Calculated properties

PBEsol gives Si-site Mg in Si1 Ta2 in I4/mcm (substitution level 1/8) a DOS within ~0.4 eV of E<sub>F</sub> of 0.614 states/eV per atom.
v2-sregTM gives Ga1 La2 Mn1 O6 in R-3 a DOS within ~0.4 eV of E<sub>F</sub> of 0.178 states/eV per atom, a spin polarisation of the electronic states near the Fermi level of 99.71 % and a maximum local spin moment of 3.587 μB.
r2SCAN predicts that the (001) face of In6 Rh5 in Immm (13.6 Å thick) has an E<sub>surf</sub> of 1.12 J/m².
r2SCAN+D3(BJ)-ATM predicts that a neutral O vacancy (next to 5 Mg and 1 Zn) in Mg6 O8 V1 Zn1 in P4/mmm (supercell size: 32 atoms, reference: pure elements) has an E<sub>f</sub> of 6.61 eV.
SevenNet-l3i5 (machine-learned potential) gives Al4 Cu2 Nb1 W2 in C2/m a Debye temperature from elastic constants of 342.5 K.
SCAN+rVV10 gives a neutral Al vacancy in Al2 C1 Mn2 Y1 in P4/mmm (supercell size: 24 atoms, reference: pure elements) (remark: doubtful: it includes the strain energy of another functional's geometry) an E<sub>f</sub> of 2.05 eV.
r2SCAN+D3(BJ)-ATM predicts that Ga1 Nb1 in I4<sub>1</sub>/amd has a cell volume per atom of 16.4 Å³/atom.
PBEsol predicts that Cr3W3Pt2 in R32 has a magnetic moment per atom of 0.28 μB per atom.
HISS gives a neutral Sc vacancy in Ga1 In1 N3 Sc1 in Cc (36-atom simulation cell) (remark: doubtful) a theoretical widest gap in the density of states around E<sub>F</sub> of 1.659 eV.
r2SCAN+rVV10 gives Ir-site Co in Ba1 Cu1 Ir1 Ni1 in R3m (substitution level 1/8) a DOS within ~0.4 eV of E<sub>F</sub> of 0.666 states/eV per atom, a spin polarisation of the electronic states near the Fermi level of -9.10 %, a net spin magnetization integrated over the cell of 3.113 μB and a maximum local spin moment of 2.064 μB.
PBEsol gives RbKCaH4 in I4mm a ΔH<sub>f</sub> of -0.35 eV/atom.
PBEsol+D3 predicts that a neutral Ga vacancy (site 1 of 2) in Ga2 In5 P1 Sb6 in Cm (42-atom simulation cell) has a maximum local spin moment of 0.223 μB.
r2SCAN predicts that F substituting for O (next to 3 Bi) in MgBi4O8 in P-1 (1 in 16) has a cell length a of 6.292 angstrom, a unit-cell parameter b of 6.300 angstrom, a lattice parameter c of 6.465 angstrom, a ⟨d⟩ from the doped site to its 3 NNs of 2.448 angstrom and a ΔV<sub>atom</sub>/V<sub>atom</sub> of 0.834 %.
PBEsol gives the (10-10) face of Fe5 Si1 in P-3m1 (13.6 Å thick) a mean distance to the closest neighbouring atom of 2.357 angstrom, a film thickness measured between the outermost atomic centers of 12.33 angstrom and a min. internuclear distance of 2.281 angstrom.
WC gives Pt substituting for Sc in 2H-ScCuO2 in P63/mmc (1 in 8) a net spin magnetization integrated over the cell of 1 μB and a maximum local spin moment of 0.526 μB.
r2SCAN predicts that Hf3NbAl2 in P-3m1 has a cell length a of 4.794 angstrom, a lattice parameter c of 5.747 angstrom, a D<sub>calc</sub> of 9.907 g/cm^3, a mean distance to the closest neighbouring atom of 2.814 angstrom and a min. internuclear distance of 2.785 angstrom.
r2SCAN gives Pb substituting for Pd (11-fold site) in hexagonal Pd2Ge in P-62m (5.56% Pb) a DOS within ~0.4 eV of E<sub>F</sub> of 0.248 states/eV per atom.
HSE06 gives Hf1 Mg1 O4 Zn1 in Cm a cell volume per atom of 12.8 Å³/atom.
TM predicts that a 2D slab of Se4 Sn1 Zr1 in C2/m (2-layer slab) has a DOS within ~0.2 eV of E<sub>F</sub> of 0.217 states/eV per atom.
MS0 predicts that the (001) face of Ag1 Au6 In3 in P2<sub>1</sub>/m (10.1 Å thick) has a work function Φ of 4.33 eV.
PBEsol predicts that a (10-10)-oriented film of ordered Zr<sub>0.5</sub>Ti<sub>0.5</sub>Mn<sub>2</sub> (approximately 12 Å thick, with Cr on the outermost Mn sites) has a mean distance to the closest neighbouring atom of 2.406 angstrom, a geometric thickness (center to center of the outermost atoms) of 11.33 angstrom and a minimum distance d<sub>min</sub> from a substitution site to any atom in the rest of the slab of 2.123 angstrom.
PBEsol gives the (100) surface of AmOCl in P4/nmm (5.9 Å film) an E<sub>surf</sub> of 0.82 J/m².
r2SCAN gives Cu-site Zn (9-fold site) in Cu4 Sc3 Sn2 in P31m (substitution level 1/12) a cell length a of 6.677 angstrom, a lattice parameter c of 4.167 angstrom, a ⟨d⟩ from the doped site to its 9 NNs of 2.625 angstrom and a ΔV<sub>atom</sub>/V<sub>atom</sub> of 0.431 %.
HSE06+D3(BJ) gives Pt substituting for Nb in 1T-NbS2 in P-3m1 (1 in 9) a DOS within ~0.4 eV of E<sub>F</sub> of 0.328 states/eV per atom.
PBEsol gives the (10-10) face of Cs1 H1 in P6<sub>3</sub>/mmc (14.9 Å thick) an E<sub>surf</sub> of 0.18 J/m².
SCAN+rVV10 gives Nb substituting for Sc in ScTiNi in P-62m (1 in 9) (remark: doubtful: it includes the strain energy of another functional's geometry) a substitution energy E<sub>sub</sub> of 0.94 eV.
HSE12+SOC gives the (11-20) face of Ag2 La1 Zn1 in R-3m (9.1 Å thick) a work function Φ of 3.55 eV.
PET-OMAD-S (machine-learned potential) predicts that neutral H in an interstitial position in Hf2 N1 in Pnnm (N-rich environment, 24 atoms per supercell) has an E<sub>f</sub> of -0.43 eV.
WC predicts that As1 Ba2 Na3 Sb2 Sr1 in Amm2 has an electron effective mass m* of 0.15 m_e.
HSE06 gives Sn substituting for In (site 2 of 2) in In2Ga6AsSb7 in P1 (1 in 6) a theoretical E<sub>gap</sub> (HOMO-LUMO) of 0.000 eV.
r2SCAN+rVV10 gives Co-site Ir in Co3 Cu1 Mg2 O8 in R3m (substitution level 1/6) a net spin magnetization integrated over the cell of 4 μB and a maximum local spin moment of 0.565 μB.
PBEsol gives the (100) surface of InPS2Se2 in C2 (11.8 Å film) an electron affinity of 4.40 eV.